DFT results

* distorted cubic TaN(100) without adsorbates, surface Ta atom (bonded to 5 N, and to F and Mo of the adsorbate; 0.2 Å below the adsorbate-free surface's top heavy atom) beside reacted MoF6 (split into F5Mo (on N and Ta) and F (on Ta)), areal coverage of 0.65 per square nanometer: RPBE ΔSCF on r²SCAN+rVV10 geometries (remark: its lab check passed, but had no case like this; the thin slab distorts; the surface is metastable, as it has a lower form; the slab is probably too thin, so it may be 0.4 eV off; other products may be lower) XPS chemical shift of Ta 4f7/2 from the substrate component 0.28 eV